DFT results

According to PBEsol on HSE06 geometries, a nitrogen–gallium divacancy (Va<sub>N</sub>–Va<sub>Ga</sub>) in wurtzite gallium nitride (charge +2, spin 1, about Cs symmetry, nucleus: Ga with 4 N at 1.92 to 1.95 Å, 1.92 Å from the atom with the most spin, mean of 2 alike) has a ⁶⁹Ga quadrupolar coupling constant C<sub>Q</sub> of -11.3 MHz and a spin-up minus spin-down electron count in the atom's Voronoi cell of -0.001 electrons.

According to PBEsol on HSE06 geometries, the vacancy-germanium pair (Va<sub>Ga</sub>–Ge<sub>Ga</sub>) in beta-gallium oxide (charge -1, spin 1/2, on the Ga site with 4 O at a mean 1.84 Å and the Ga site with 4 O at a mean 1.84 Å, about Cs symmetry, nucleus: Ga with 6 O at 1.91 to 2.05 Å, 2.05 Å from the atom with the most spin, mean of 2 alike) (remark: this charge is never the stable one) has a ⁶⁹Ga quadrupolar coupling constant C<sub>Q</sub> of 10.9 MHz and a spin-up minus spin-down electron count in the atom's Voronoi cell of -0.004 electrons.

At the DD-PBE0 on HSE06 geometries level, substitutional nitrogen on the oxygen site (N<sub>O</sub>) in monoclinic IGZO (P2/m) (Ga and Zn ordered in rows, charge +1, spin 1, on the O site with 2 Ga and 2 Zn at a mean 1.99 Å, about Cs symmetry, nucleus: Ga with 4 O at 1.87 to 2.19 Å and 1 N at 1.95 Å, 1.95 Å from the atom with the most spin) (remark: this charge is never the stable one) shows a ⁶⁹Ga quadrupolar coupling constant C<sub>Q</sub> of 12.0 MHz and a spin-up minus spin-down electron count in the atom's Voronoi cell of -0.007 electrons.